Calculations on the homogeneous gas-phase reaction of CrO2Cl2 with SiH3N(CH3)2 producing CrO2(N(CH3)2)Cl with release of SiH3Cl with ωB97X-D3(BJ) yield a Cr-Cl distance (reacting bond in the first reactant) of 2.11 Å, a Cr-Cl Mayer bond order (reacting bond in the first reactant) of 1.05, a Hirshfeld charge on the Cr in the first reactant of 0.70 e, a Si-N distance (reacting bond in the second reactant) of 1.72 Å, a Si-N Mayer bond order (reacting bond in the second reactant) of 1.11 and a Hirshfeld charge on the Si in the second reactant of 0.34 e.